Calculated properties

Al<sub>3</sub>CoRu<sub>2</sub> (space group P-3m1) | r²SCAN | unit cell dimension a 4.152 angstrom | length of lattice vector c 5.091 angstrom | crystallographic density D<sub>x</sub> 7.471 g/cc | ⟨d<sub>NN</sub>⟩ 2.514 angstrom
AlGa<sub>2</sub>Te<sub>3</sub> (space group C2/m), +2.4% strain applied along the [010] axis | r²SCAN+D3(BJ) | unit cell dimension a 17.52 angstrom | unit-cell parameter b 4.190 angstrom | length of lattice vector c 10.64 angstrom | crystallographic density D<sub>x</sub> 4.877 g/cc | ⟨d<sub>NN</sub>⟩ 2.554 angstrom | shortest center-to-vertex distance in the Al coordination polyhedron 2.464 angstrom
Au<sub>2</sub>MgO<sub>4</sub> (space group I4<sub>1</sub>/a) | r²SCAN | unit cell dimension a 5.697 angstrom | length of lattice vector c 10.21 angstrom | crystallographic density D<sub>x</sub> 9.663 g/cc
PbSe<sub>2</sub>Zn (space group Cm) | rVV10 | unit cell dimension a 7.137 angstrom | unit-cell parameter b 4.121 angstrom | length of lattice vector c 8.434 angstrom | crystallographic density D<sub>x</sub> 6.008 g/cc | ⟨d<sub>NN</sub>⟩ 2.631 angstrom | mean Se–neighbor distance (3 nearest neighbors) 2.631 angstrom
Ag<sub>2</sub>GeHgS<sub>2</sub>Te<sub>2</sub> (space group Fmm2) | r²SCAN | unit cell dimension a 8.446 angstrom | unit-cell parameter b 8.780 angstrom | length of lattice vector c 11.95 angstrom | crystallographic density D<sub>x</sub> 6.060 g/cc | ⟨d<sub>NN</sub>⟩ 2.468 angstrom
Ni<sub>3</sub>Ru<sub>2</sub> (space group C2/m) | GGA-PBEsol | unit cell dimension a 4.482 angstrom | unit-cell parameter b 2.587 angstrom | length of lattice vector c 10.31 angstrom | crystallographic density D<sub>x</sub> 10.62 g/cc | ⟨d<sub>NN</sub>⟩ 2.498 angstrom | mean Ni–neighbor distance (12 nearest neighbors) 2.539 angstrom
Co<sub>2</sub>FeGe<sub>4</sub>MnSc<sub>2</sub> (space group C222) | r²SCAN (remark: not the ground state) | unit cell dimension a 5.390 angstrom | unit-cell parameter b 10.63 angstrom | length of lattice vector c 5.390 angstrom | crystallographic density D<sub>x</sub> 6.548 g/cc | ⟨d<sub>NN</sub>⟩ 2.504 angstrom
AgGaS2 (space group P3m1) | HSE | unit cell dimension a 3.576 angstrom | length of lattice vector c 6.856 angstrom | crystallographic density D<sub>x</sub> 5.287 g/cc | ⟨d<sub>NN</sub>⟩ 2.446 angstrom | mean Ga–neighbor distance (6 nearest neighbors) 2.466 angstrom; vs lab value: AgGaS2 (I-42d): density = 4.69 g/cm³ (single crystal, 298 K, X-ray diffraction)
Ge<sub>3</sub>PtSr (space group Fmm2) | r²SCAN | unit cell dimension a 6.376 angstrom | unit-cell parameter b 6.384 angstrom | length of lattice vector c 10.13 angstrom | crystallographic density D<sub>x</sub> 8.068 g/cc | ⟨d<sub>NN</sub>⟩ 2.664 angstrom | mean Ge–neighbor distance (4 nearest neighbors) 2.617 angstrom
AlGaSe<sub>5</sub> (space group I-4), pressurized to 1 GPa | r²SCAN | unit cell dimension a 7.294 angstrom | length of lattice vector c 6.395 angstrom | crystallographic density D<sub>x</sub> 4.798 g/cc | ⟨d<sub>NN</sub>⟩ 2.451 angstrom | shortest center-to-vertex distance in the Al coordination polyhedron 2.414 angstrom | longest Al bond length in the first coordination shell 2.414 angstrom
HgMgSe<sub>2</sub> (space group P2<sub>1</sub>/m) | r²SCAN | unit cell dimension a 4.046 angstrom | unit-cell parameter b 6.862 angstrom | length of lattice vector c 7.128 angstrom | crystallographic density D<sub>x</sub> 6.426 g/cc | ⟨d<sub>NN</sub>⟩ 2.565 angstrom | ∠(a, c) of the conventional cell 91.37 deg
GeLi<sub>2</sub>SSe<sub>3</sub>Sn (space group Cm), -1.6% biaxial strain parallel to (100) | r²SCAN | unit cell dimension a 8.575 angstrom | unit-cell parameter b 9.465 angstrom | length of lattice vector c 5.996 angstrom | crystallographic density D<sub>x</sub> 4.138 g/cc | ⟨d<sub>NN</sub>⟩ 2.392 angstrom | shortest center-to-vertex distance in the Ge coordination polyhedron 2.239 angstrom